Calculations on TiO2 in the rutile structure with S occupying 1 of the O sites in 16 formula units (stress-free, space group Fmm2, the ideal rutile cell's axes a ≤ b) with PBEsol on r²SCAN+rVV10 geometries (remark: not checked against measurements; the rutile cell can't hold a distortion that may lower it) yield a mean Born effective charge of Ti along a of 5.89 e, a mean Born effective charge of Ti along b of 5.89 e, a mean Born effective charge of Ti along c of 7.47 e, a mean Born effective charge of O along a of -2.98 e, a mean Born effective charge of O along b of -2.98 e and a mean Born effective charge of O along c of -3.77 e.
With PBEsol on r²SCAN+rVV10 geometries, we obtain for perovskite-type BaTiO3 in which neodymium replaces 2 of the barium atoms and aluminum replaces 2 of the titanium atoms in 8 formula units (Cm (No. 8), single SQS cell at zero stress, a ≤ b ≤ c in the pseudocubic setting) (remark: not checked against measurements) a mean Born effective charge of Ti along a of 6.88 e, a mean Born effective charge of Ti along b of 6.28 e, a mean Born effective charge of Ti along c of 6.28 e, a mean Born effective charge of Al along a of 3.08 e, a mean Born effective charge of Al along b of 3.94 e and a mean Born effective charge of Al along c of 3.94 e.